Calculated properties

At the r2SCAN0 level, an antimony substitutional on cadmium (next to 4 Se) in Cd3Se2Te (P31m, no. 157) (1/18 substitution) (remark: doubtful) shows a calculated max. energy gap near EF of 1.836 eV.
According to SevenNet-l3i5 (machine-learned potential), GdNi4As2 (P42/mnm, no. 136) has a polycrystalline shear modulus in the Voigt-Reuss-Hill approximation of 49.25 GPa, a modulus of elasticity (Hill average) of 132.8 GPa, a C11 of 187.7 GPa, a C12 of 122.3 GPa, a C13 of 117.8 GPa and a C33 of 219.4 GPa.